Simulation summary

DFT-PBEsol run on Sc5Si2Bi (Fmmm, orthorhombic), Sb-for-Si substitution (Sb_{Si}), 1 in 8 finished: substitutional energy = 0.0 eV
MACE-MPA-0 (machine-learned potential) run on VRh3Ga2 (P4/mmm, tetragonal), In-for-Ga substitution (In_{Ga}), 1 in 8 finished: substitutional energy = 1.0 eV
PET-OMat-S (machine-learned potential) run on Zr3Te2 (I4/mmm), I substituting for Te, 1 in 10 (remark: doubtful: it includes the strain energy of another functional's geometry) finished: substitutional energy = 0.6 eV
MACE-MPA-0 (machine-learned potential) run on Hf2InC (R3m), Zr substituting for Hf (site 1 of 2), 1 in 14 finished: substitutional energy = 0.0 eV
DFT (r2SCAN) run on Sr3HfV2O9 (P-3m1, trigonal), Cr-for-vanadium substitution (Cr_{V}), 1 in 4 (remark: doubtful) finished: substitutional energy = 1.1 eV
hybrid DFT (HSE06) run on Nb6IrSn (Pm-3), Pb substituting for Sn, 1 in 4 (remark: doubtful: it includes the strain energy of another functional's geometry) finished: substitutional energy = 1.2 eV
PET-MAD-S 1.6 (machine-learned potential) run on 4Hc-TaSe2 (P63mc, hexagonal), Ti-for-Ta substitution (Ti_{Ta}) (site 1 of 2), 1 in 16 (remark: doubtful: it includes the strain energy of another functional's geometry) finished: substitutional energy = -0.5 eV
MACE-MPA-0+D3(BJ) (machine-learned potential) run on HfPtSi (Pnma, orthorhombic), Ag-for-Hf substitution (Ag_{Hf}), 1 in 8 finished: substitutional energy = 2.9 eV
DFT-PBEsol run on Hf5Ge3 (P63/mcm, hexagonal), Au-for-Hf substitution (Au_{Hf}) (15-fold site), 1 in 20 finished: substitutional energy = 1.6 eV
rev-vdW-DF2 run on Ti5Al2C3 MAX phase, Pd-for-Al substitution (Pd_{Al}), 1 in 8 (remark: doubtful: it includes the strain energy of another functional's geometry) finished: substitutional energy = 0.4 eV
DFT (LDA) run on In4GaAlAs6 (C222, orthorhombic), Sn-for-In substitution (Sn_{In}) (site 1 of 2), 1 in 8 (remark: doubtful: it includes the strain energy of another functional's geometry) finished: substitutional energy = 0.8 eV
hybrid DFT (HSE06) run on BeCN2 (I-4m2), B substituting for C, 1 in 9 (remark: doubtful: it includes the strain energy of another functional's geometry) finished: substitutional energy = 1.3 eV